{"compound": "lanthanum platinum aluminum silicide (La2Pt4Al3Si)", "space_group": "C222", "system": "substitutional Cu on the Pt site (site 3 of 3), 1 in 12", "method": "PBEsol", "density of states within about 0.4 eV of the Fermi level [states/eV per atom]": 0.575}
{"compound": "intermetallic Ti2TaRuAl4", "space_group": "Pmm2", "system": "neutral vacant Al site (site 1 of 4), 32-atom cell", "method": "HSE06", "density of states within about 0.4 eV of the Fermi level [states/eV per atom]": 0.496}